Computed values

free pair of neutral sulfur and iodine atoms, lowest electronic state found, spin-unrestricted / scalar-relativistic r²SCAN / expectation value of S² (1.2 Å apart) 0.76 / expectation value of S² (1.3 Å apart) 0.76 / expectation value of S² (1.4 Å apart) 0.76 / expectation value of S² (1.5 Å apart) 0.76 / expectation value of S² (1.6 Å apart) 0.76 / expectation value of S² (1.8 Å apart) 0.76
free pair of neutral calcium and iodine atoms, lowest electronic state found, spin-unrestricted / scalar-relativistic r²SCAN / expectation value of S² (0.6 Å apart) 0.76 / expectation value of S² (0.7 Å apart) 0.76 / expectation value of S² (0.8 Å apart) 0.75 / expectation value of S² (0.9 Å apart) 0.75 / expectation value of S² (1 Å apart) 0.75 / expectation value of S² (1.1 Å apart) 3.76
free pair of neutral boron and nitrogen atoms, lowest electronic state found, spin-unrestricted / scalar-relativistic r²SCAN / expectation value of S² (0.05 Å apart) 0.00 / expectation value of S² (0.07 Å apart) 0.38 / expectation value of S² (0.1 Å apart) 0.80 / expectation value of S² (0.125 Å apart) 2.00 / expectation value of S² (0.15 Å apart) 0.58 / expectation value of S² (0.2 Å apart) 0.00
an isolated pair of neutral Se atoms, lowest electronic state found, spin-unrestricted / scalar-relativistic r²SCAN / expectation value of S² (1.2 Å apart) 2.01 / expectation value of S² (1.3 Å apart) 2.01 / expectation value of S² (1.4 Å apart) 2.01 / expectation value of S² (1.5 Å apart) 2.01 / expectation value of S² (1.6 Å apart) 2.01 / expectation value of S² (1.8 Å apart) 2.01
free pair of neutral cobalt and platinum atoms, lowest electronic state found, spin-unrestricted / scalar-relativistic r²SCAN / expectation value of S² (0.8 Å apart) 3.76 / expectation value of S² (0.9 Å apart) 3.76 / expectation value of S² (1 Å apart) 3.75 / expectation value of S² (1.1 Å apart) 3.75 / expectation value of S² (1.2 Å apart) 3.75 / expectation value of S² (1.3 Å apart) 3.76
an isolated pair of neutral K and Br atoms, lowest electronic state found, spin-unrestricted / scalar-relativistic r²SCAN / expectation value of S² (0.5 Å apart) 2.01 / expectation value of S² (0.6 Å apart) 2.00 / expectation value of S² (0.7 Å apart) 2.00 / expectation value of S² (0.8 Å apart) 2.00 / expectation value of S² (0.9 Å apart) 2.00 / expectation value of S² (1 Å apart) 2.00
free pair of neutral cobalt and lutetium atoms, lowest electronic state found, spin-unrestricted / scalar-relativistic r²SCAN / expectation value of S² (0.7 Å apart) 2.00 / expectation value of S² (0.8 Å apart) 0.26 / expectation value of S² (0.9 Å apart) 0.14 / expectation value of S² (1 Å apart) 0.12 / expectation value of S² (1.1 Å apart) 0.15 / expectation value of S² (1.2 Å apart) 0.20
free pair of neutral gallium and krypton atoms, lowest electronic state found, spin-unrestricted / scalar-relativistic r²SCAN / expectation value of S² (0.25 Å apart) 0.75 / expectation value of S² (0.3 Å apart) 0.75 / expectation value of S² (0.35 Å apart) 0.75 / expectation value of S² (0.4 Å apart) 0.75 / expectation value of S² (0.45 Å apart) 0.75 / expectation value of S² (0.5 Å apart) 0.75